Simulation summary

Q: What does r2SCAN+rVV10 give for AmSn3I8 [P3m1]?
A: The Nv at 300 K is 6.8e+19 cm⁻³, the VB1–VB2 splitting in the spin channel of the VBM is 0.00 eV and the separation of the valence-band edges of the two spin channels is 1.67 eV.

Q: What does r2SCAN+U give for AgCoTeO6 [Cc]?
A: The average Bader volume of Ag is 15.1 Å^3, the average Bader volume of Co is 6.7 Å^3, the average Bader volume of Te is 8.8 Å^3 and the average Bader volume of O is 12.3 Å^3.

Q: What does r²SCAN give for iridium-193 Mössbauer spectra of VFe2Ir5 [Fmm2]?
A: The mean IS (vs. metallic Ir) is 0.67 mm/s.

Task: estimate the r²SCAN result for Sr2TiO4 (strontium orthotitanate) [P2_1/c].
Answer: average Bader volume of Sr 17.0 Å^3, average Bader volume of Ti 8.2 Å^3 and average Bader volume of O 16.5 Å^3

Task: estimate the r²SCAN result for Gd2S3-type yttrium(III) oxide [Pnma].
Answer: average Bader volume of Y 12.1 Å^3 and average Bader volume of O 13.3 Å^3

Q: What does r2SCAN+U give for FeNbO4 (iron orthoniobate) [C2/m]?
A: The average Bader volume of Fe is 7.8 Å^3, the average Bader volume of Nb is 9.5 Å^3 and the average Bader volume of O is 14.6 Å^3.

Q: What does r²SCAN give for La2Co2Ge2C [C2/m]?
A: The shear modulus is 48.4 GPa, the elastic modulus (E) is 123 GPa, the Poisson's ratio (μ) is 0.27, the ρ is 7.12 g/cm3, the modulus of hydrostatic compression is 87.6 GPa and the universal anisotropic index is 1.5.

Task: estimate the r2SCAN+rVV10 result for SrLa2Bi2 [P4/mbm].
Answer: occupation n_5d per La atom 2.2, centre of gravity of the occupied La 5d states with respect to the Fermi energy -1.82 eV, occupation n_4f per La atom 0.2, centre of gravity of the occupied La 4f states with respect to the Fermi energy -1.42 eV, occupation n_6s per Bi atom 1.6 and centre of gravity of the occupied Bi 6s states with respect to the Fermi energy -10.74 eV

Task: estimate the r²SCAN result for EuMg2Si2 [I4/mmm].
Answer: imaginary part of the dielectric constant due to interband transitions at 3 eV 13 and imaginary part of the dielectric constant due to interband transitions at 5 eV 8.3

Q: What does r²SCAN give for Ni8Ge2P [Immm]?
A: The average Bader volume of Ni is 10.8 Å^3, the average Bader volume of Ge is 12.8 Å^3 and the average Bader volume of P is 12.2 Å^3.

Task: estimate the r²SCAN result for Li2BaCd2Ge2 [R-3m].
Answer: average interband contribution to Im(ε) in the 800–2500 nm range 11

Q: What does r2SCAN+rVV10 give for C5H8NO3PS [P2_1/c]?
A: The average Bader volume of C is 10.7 Å^3, the average Bader volume of H is 4.2 Å^3, the average Bader volume of P is 4.5 Å^3, the average Bader volume of O is 16.9 Å^3, the average Bader volume of N is 12.8 Å^3 and the average Bader volume of S is 34.3 Å^3.

Task: estimate the HSE06 result for Ba2Mg12Si7 [P-6].
Answer: theoretical band-gap energy 0.2 eV

Q: What does r²SCAN give for Y4Rh3Au [P4/mmm]?
A: The imaginary part of the dielectric constant due to interband transitions at 3 eV is 8.7 and the imaginary part of the dielectric constant due to interband transitions at 5 eV is 8.8.

Task: estimate the r²SCAN result for La2AgIn [P4/mmm].
Answer: energy width ΔE of the hyperbolic window 0.00 eV and average interband contribution to Im(ε) in the 800–2500 nm range 33

Q: What does r2SCAN+SOC give for C17H15CdNO6 [C2/c]?
A: The r2SCAN Eg w/ SOC is 3.36 eV.